First-principles data

orthorhombic BiCuF4 (Cmmm)
functional: PBEsol
total magnetic moment per atom: 0.01 μB/atom

orthorhombic Fe3C (Pnma), biaxially strained by +1.5% in the (100) plane
functional: PBEsol
total magnetic moment per atom: 1.32 μB/atom
measured: unstrained Fe3C (cementite, Pnma): saturation moment per atom 1.2 μB (291 K, average per Fe atom at 18 C)

Gd4Rh7Sb6 (Im-3m)
functional: PBE+U
total magnetic moment per atom: 0.00 μB/atom

rhombohedral MnSe (R-3m), +2% equibiaxial strain in (0001), other strain components zero
functional: HSE06
total magnetic moment per atom: 0.00 μB/atom

fcc Co
functional: PW91
total magnetic moment per atom: 1.66 μB/atom
measured: saturation moment per atom 1.7 μB (fcc, approximate value)

monoclinic Mn2FeSO7 (Cm)
functional: r2SCAN
total magnetic moment per atom: 1.27 μB/atom

rhombohedral HfMn2BaO6 (R3)
functional: r2SCAN
total magnetic moment per atom: 0.20 μB/atom

tetragonal Ni6PtFe (P4/mmm)
functional: LDA
total magnetic moment per atom: 0.80 μB/atom